Computed values

HSE06 on r2SCAN geometries gives a Ga atom (bonded to 4 O; 3.78 Å from the defect) (the lower in coupling of 2 such) at an O vacancy (charge 0; the missing O was bonded to 3 Ga; nearest metals Ga at 1.4 Å, Ga at 1.6 Å, Ga at 2.3 Å, Zn at 3.2 Å and Ga at 3.3 Å) in amorphous Ga-Zn oxide (Ga:Zn = 2:1) (remark: such values missed their lab check; a learned potential made the glass) a quadrupole coupling C_Q of ⁷¹Ga of 19.9 MHz.